First-principles data

1. rutile-type RuO$_{2}$: PBEsol+DMFT largest lasting moment of a d shell in the paramagnet 0.681 μB, largest instantaneous moment of a d shell 1.671 μB, mass enhancement of the quasiparticles 1.724
2. AgMgRbTe$_{2}$ (space group I$\bar{4}$m2), uniaxially strained by -0.5% along [001]: DD-r2SCANH calculated smallest direct gap 3.002 eV
3. Zn$_{2}$AgTa (space group P4mm), in the TaCuZn$_{2}$ lattice: GGA-PBEsol resistivity from phonons at 300 K (in the basal plane) 7.243 μΩ cm, resistivity from phonons at 300 K (along c) 11.14 μΩ cm, electron-phonon coupling constant λ 0.208, electrons' mean free path at 300 K 16.39 nm
4. LaLuNSeF (space group C2/m): BLYP (remark: doubtful: it includes the strain energy of another functional's geometry) energy of mixing from La2NSeF and Lu2NSeF in the C2/m structure 42.56 meV/atom